Computed values

When B on Al's site in YAl3N4 (Cm) (an ordered alloy, on the 2a site with 4 N neighbours at a mean 1.92 Å) is calculated with r2SCAN (remark: this charge state isn't settled), the net atomic charge of B from Bader analysis, defect charge state +3 is 2.22 e and the net atomic charge of B from Bader analysis, defect charge state 0 is 2.28 e. When a B atom occupying a Be lattice site (BBe) in wurtzite beryllium monoxide is calculated with r2SCAN, the net atomic charge of B from Bader analysis, defect charge state +1 is 2.42 e and the net atomic charge of B from Bader analysis, defect charge state -1 is 0.83 e. We ran r2SCAN on a B atom occupying a N lattice site (BN) in orthorhombic Ta₃N₅ (tritantalum pentanitride) (Cmcm) (at the 4c position, 4 × Ta at ⟨d⟩ = 2.14 Å) and found that its net atomic charge of B from Bader analysis, defect charge state +6 is 2.26 e, its net atomic charge of B from Bader analysis, defect charge state +5 is 2.26 e, its net atomic charge of B from Bader analysis, defect charge state +2 is 1.21 e, its net atomic charge of B from Bader analysis, defect charge state 0 is 1.20 e and its net atomic charge of B from Bader analysis, defect charge state -2 is -1.46 e. When a B atom occupying an O lattice site (BO) in cubic yttrium sesquioxide (Ia3̄) is calculated with r2SCAN (remark: may be far off, from a poor partition), the net atomic charge of B from Bader analysis, defect charge state +5 is 2.41 e, the net atomic charge of B from Bader analysis, defect charge state +4 is 2.41 e, the net atomic charge of B from Bader analysis, defect charge state +3 is 0.99 e, the net atomic charge of B from Bader analysis, defect charge state +2 is 0.95 e, the net atomic charge of B from Bader analysis, defect charge state 0 is -0.77 e and the net atomic charge of B from Bader analysis, defect charge state -1 is -1.28 e. When a B atom occupying a P lattice site (BP) in cubic AsIn₄P₃ (P4̄3m) (ordered alloy) is calculated with r2SCAN+rVV10 (remark: this charge state isn't settled), the net atomic charge of B from Bader analysis, defect charge state 0 is -0.73 e. When a substitutional B dopant (BC) in cubic C (carbon) (Fd3̄m) is calculated with r2SCAN, the net atomic charge of B from Bader analysis, defect charge state 0 is 1.99 e and the net atomic charge of B from Bader analysis, defect charge state -1 is 2.00 e. We ran r2SCAN on B on O's site in rutile SnO2 (P42/mnm) and found that its net atomic charge of B from Bader analysis, defect charge state +5 is 2.42 e and its net atomic charge of B from Bader analysis, defect charge state +3 is 2.41 e. We ran r2SCAN on a B atom occupying a Zr lattice site (BZr) in triclinic HfZrO₄ (hafnium zirconate) (P1̄) (ordered alloy) and found that its net atomic charge of B from Bader analysis, defect charge state +3 is 2.42 e and its net atomic charge of B from Bader analysis, defect charge state -1 is 2.42 e. When interstitial B in diamond cubic Si (Fd-3m) is calculated with r2SCAN (remark: the guest may have taken a host atom's site; may be far off, from a poor partition), the net atomic charge of B from Bader analysis, defect charge state +1 is -1.44 e. We ran r2SCAN on a B atom occupying a Ta lattice site (BTa) in B-ditantalum pentoxide (C2/c) (remark: this charge state isn't settled) and found that its net atomic charge of B from Bader analysis, defect charge state +4 is 2.43 e, its net atomic charge of B from Bader analysis, defect charge state +3 is 2.44 e, its net atomic charge of B from Bader analysis, defect charge state +2 is 2.43 e, its net atomic charge of B from Bader analysis, defect charge state +1 is 2.44 e and its net atomic charge of B from Bader analysis, defect charge state -2 is 2.44 e. We ran r2SCAN+rVV10 on a B atom occupying a Mo lattice site (BMo) in 2H-molybdenum(IV) selenide and found that its net atomic charge of B from Bader analysis, defect charge state +1 is 0.75 e and its net atomic charge of B from Bader analysis, defect charge state -2 is 0.79 e. We ran r2SCAN on a B atom occupying an As lattice site (BAs) in GaAs (gallium monoarsenide) and found that its net atomic charge of B from Bader analysis, defect charge state -2 is -0.71 e.